Task: estimate the r2SCAN+rVV10 result for ordered In0.5Ga0.5Se0.75Te0.25 in Cm, #8 ((100) biaxial strain, ε = +2%).
Answer: energy relative to the unstrained structure 6.505 meV per atom and average in-plane stress (tensile positive) 1.776 GPa

Task: estimate the DFT (PBEsol) result for CaHgO2 in P63/mmc.
Answer: CBM effective mass 0.58 m_0

Q: What does PET-MAD-S 1.6 (machine-learned potential) give for ordered MgS0.4Se0.4Te0.2 in R3m, #160?
A: The heat of formation is -1.44 eV per atom.

Task: estimate the SevenNet-0 (machine-learned potential) result for Zn3La2Ca in P4/mmm, #123.
Answer: heat of formation -0.31 eV per atom

Task: estimate the PET-MAD-S 1.6 (machine-learned potential) result for AuPt2Ba3As3 in R32, #155.
Answer: compression modulus 61 GPa

Task: estimate the PET-OMAD-S (machine-learned potential) result for ScGe in Cmcm (+4.5% shear strain between [001] and [100]).
Answer: energy relative to the unstrained structure 11.94 meV per atom and τ_shear 4.604 GPa

Task: estimate the DFT (PBEsol) result for BiAuO4 in I-4, #82 (remark: doubtful).
Answer: directionally averaged hole effective mass (harmonic mean) 2.099 m_0

Task: estimate the DFT (PBEsol) result for ordered SrSi1.5Ge0.5 in Pmm2, #25.
Answer: atomic volume 23.1 A^3/atom

Q: What does HSE06+D3(BJ) give for Y3B2 in R-3m, #166?
A: The computed VBM–CBM gap is 0.00 eV.

Task: estimate the HSE06 hybrid DFT result for Li2Ta3 in I4/mmm, #139 (using the Ta3Cu2 cell parameters) (remark: without LO-TO splitting).
Answer: highest phonon wavenumber at q = 0 (without LO–TO splitting) 475 cm⁻¹

Q: What does r2SCAN+D3(BJ) give for PoAlGaS4 in I-4?
A: The directionally averaged hole effective mass (harmonic mean) is 0.962 m_0.

Q: What does DFT (PBEsol) give for ordered Li2S0.5Se0.5 in R-3m, #166?
A: The directionally averaged hole effective mass (harmonic mean) is 0.620 m_0, the Voigt–Reuss–Hill shear modulus is 29.72 GPa, the aggregate Young's modulus Y (VRH) is 70.89 GPa, the C11 is 78.03 GPa and the C12 is 19.18 GPa.

Q: What does HSE06 hybrid DFT give for BeCdSSe in P3m1, #156?
A: The computed VBM–CBM gap is 1.83 eV.

Q: What does HSE06 hybrid DFT give for Cd2Mg3ZnSe6 in P1?
A: The computed Eg (direct) is 2.551 eV, the directionally averaged hole effective mass (harmonic mean) is 0.406 m_0, the Voigt–Reuss–Hill shear modulus is 18.44 GPa, the aggregate Young's modulus Y (VRH) is 49.37 GPa, the Poisson's ratio (Hill) is 0.339 and the polycrystalline longitudinal sound velocity is 4.172 km s⁻¹.

Task: estimate the r2SCAN+D3(BJ) result for Mo3S2Se3Te in Cm, #8.
Answer: cell parameter a 17.08 angstrom, b lattice parameter 3.297 angstrom, cell length c 6.790 angstrom, theoretical density 6.475 g/cc, ⟨dNN⟩ 2.478 angstrom and cell angle beta (conventional cell) 106.1 degrees

Q: What does HSE06 hybrid DFT give for Mg4Te3O in P-43m, #215?
A: The computed Eg (direct) is 1.202 eV.

Task: estimate the r2SCAN meta-GGA result for LiTaF6 in Fm-3m.
Answer: atomic volume 15.0 A^3/atom

Task: estimate the LDA+SOC result for Ag3Cu in P-6m2, #187 (remark: doubtful).
Answer: mean Fermi velocity ⟨vF⟩ 12.01 10⁵ m/s

Task: estimate the PBEsol+D3(BJ) result for GaCsH4 in F-43m, #216 (remark: without LO-TO splitting).
Answer: highest phonon wavenumber at q = 0 (without LO–TO splitting) 1786 cm⁻¹

Q: What does PET-OMat-S (machine-learned potential) give for Ag2AcBS4 in I222, #23 (uniaxial strain ε = -2.4% along [100])?
A: The atomic volume is 20.2 A^3/atom.

Task: estimate the PBEsol+D3 result for KGeAs in P3m1, #156.
Answer: computed Eg (direct) 0.384 eV

Q: What does DFT (PBEsol) give for RbTlPdF3Br in Pm (+2% biaxial strain in the (001) plane)?
A: The computed Eg (direct) is 1.446 eV.

Task: estimate the r2SCAN meta-GGA result for Cd2BeTe3 in P3m1, #156.
Answer: atomic volume 30.9 A^3/atom

Task: estimate the r2SCAN+rVV10 result for Al3Cu2Ir in Cmmm, #65.
Answer: computed VBM–CBM gap 0.00 eV